Computed values

Crystal; Symmetry; Functional; Result; observed
K₂PbO₃; Cmc2₁; HSE06; "calculated minimum direct energy gap 2.75 eV; calculated Eg (with SOC) 2.74 eV"; -
Li4Mg3In4Cl14; Cmmm; HSE06; calculated minimum direct energy gap 4.31 eV; -
Ge2BrCl3; P21/m; HSE06; calculated minimum direct energy gap 3.52 eV; -
Ga2S3; Cmc21; HSE06; calculated minimum direct energy gap 1.80 eV; Ga2S3 (Cc): band gap 3.2 eV
KGeBrCl₂; Pnma; HSE06; calculated minimum direct energy gap 4.01 eV; -
MgZrO₃; R-3; HSE06; calculated minimum direct energy gap 6.25 eV; -
Sr₂CuNS; P4/mmm; HSE06; calculated minimum direct energy gap 1.65 eV; -
InGaTeO6; P312; HSE06; calculated minimum direct energy gap 3.50 eV; -
antiperovskite Mg3AsN; Pm-3m; HSE06; "calculated minimum direct energy gap 2.31 eV; crystal density 3.62 g cm⁻³; decomposition energy (negative if stable) -50 meV/atom"; -
MgAl2C2; P63/mmc; HSE06; calculated minimum direct energy gap 1.79 eV; -
β-LiAlH₄; -; HSE06; calculated minimum direct energy gap 5.03 eV; -
orthorhombic AgAlO₂; -; HSE06; calculated minimum direct energy gap 2.64 eV; -
KIO₂F₂; P-42₁m; HSE06; calculated minimum direct energy gap 5.79 eV; -
ZnTi3Nb2O12; Cmmm; HSE06; calculated minimum direct energy gap 3.46 eV; -
Cd₃Te₂Br₂; P-4m2; HSE06; calculated minimum direct energy gap 1.89 eV; -
CaAl₂P₂; R-3m; HSE06; calculated minimum direct energy gap 2.36 eV; -
Cs₆Sb₂Se₇; R3; r2SCAN+rVV10; calculated minimum direct energy gap 1.68 eV; -
K₃Pb₃Sn₂SiH₃; P31m; HSE06; calculated minimum direct energy gap 0.43 eV; -
Ba₂PbZrO₆; P4/nbm; HSE06; "calculated minimum direct energy gap 1.38 eV; calculated Eg (with SOC) 1.36 eV"; -
ZnP₂S₃; P-1; HSE06; calculated minimum direct energy gap 1.66 eV; -
Dion–Jacobson CsBa₂Ta₃O₁₀; -; HSE06; "calculated minimum direct energy gap 3.86 eV; crystal density 7.36 g cm⁻³; decomposition energy (negative if stable) -4 meV/atom"; -
TlOCl; Pmmn; HSE06; calculated minimum direct energy gap 2.20 eV; -
Na₃VSeS₃; Cc; HSE06; calculated minimum direct energy gap 1.84 eV; -
KNaNb₂O₆; R3; r2SCAN+rVV10; calculated minimum direct energy gap 2.82 eV; -